formula, symmetry, functional, density of states within about 0.4 eV of the Fermi energy [states/eV per atom]
intermetallic BaIr2Cu, Cm, r²SCAN+rVV10, 0.814
Cd5Sn3Se8 (cadmium tin selenide), R-3m, LDA (VWN), 0.159
intermetallic SrMg2PtPb, Fmm2, r²SCAN+SOC, 0.516
intermetallic Ta4Nb7Mo, I4/mmm, BEEF-vdW, 1.321